Simulation summary

Compound, Method, CBO (AlAs0.375P0.625 relative to AlP) [eV], VBO (AlP relative to AlAs0.375P0.625) [eV], Calculated energy gap of AlP [eV], Calculated energy gap of AlAs0.375P0.625 [eV]
junction between AlP and AlAsP (62.5% P) grown on AlAs0.375P0.625(001), HSE06 + spin-orbit coupling, 0.166, -0.192, 2.103, 2.078